slab model of the orthorhombic Pca21 HfO$_2$ (010) surface (free-standing, 6 cation layers), polar axis c, 2×1 cell, bare, doped with 2 Y for Hf and 1 O vacancy per 53 Å² cell, dopants in the outermost cation layer at the face with the higher vacuum level before doping
functional: one-shot HSE06 on r²SCAN+rVV10 orbitals and geometries
remark: the same calculation in r2SCAN+rVV10 missed its lab check; includes the doped film's leaving its phase with the dopants in the middle
energy of segregation from the film centre (negative if exothermic): 0.354 eV per Y